{"formula": "amorphous SiO2 with 4.1 OH per nm²", "case": "reaction C6H4N3* + H2O → benzotriazole + OH* at a full inhibitor layer of benzotriazole (bound by benzotriazole + OH* → C6H4N3* + H2O; 2.1 per nm²), 1.45 nm² cell, gas at 10 Pa", "xc": "transition-state theory on r2SCAN+rVV10", "remark": "this method missed its lab check on layers' densities and losses; a higher saddle may lie on the way; one patch of a glass that a learned potential made; the slab has a lower form", "log10(net TOF / s⁻¹) at 150 °C, without competing reactions": 1.3, "log10(net TOF / s⁻¹) at 250 °C, without competing reactions": 1.2, "log10(net TOF / s⁻¹) at 350 °C, without competing reactions": 1.1, "log10(net TOF / s⁻¹) at 450 °C, without competing reactions": 1.0}
{"formula": "a-Si3N4 with 4.3 NH2/nm² and 4.3 NH/nm²", "case": "reaction N-H* + Ti(NMe2)4 → N-Ti(NMe2)3* + HNMe2 (Ti(NMe2)4 = tetrakis(dimethylamido)titanium), 1.16 nm² slab cell, gas phase at 10 Pa", "xc": "transition-state theory on r2SCAN+rVV10", "remark": "this method missed its lab check on sticking probabilities; its edge-sharing tetrahedra may be unusually reactive; one patch of a glass that a learned potential made; the slab has a lower form", "log10(net TOF / s⁻¹) at 150 °C, without competing reactions": 0.9, "log10(net TOF / s⁻¹) at 250 °C, without competing reactions": 0.0, "log10(net TOF / s⁻¹) at 350 °C, without competing reactions": -0.7, "log10(net TOF / s⁻¹) at 450 °C, without competing reactions": -1.1}